First-principles data

Within r2SCAN+rVV10, Cs$_2$Rb$_3$BaCl$_6$ (C2/m, monoclinic) is found to have a volume of 36 Å³/atom.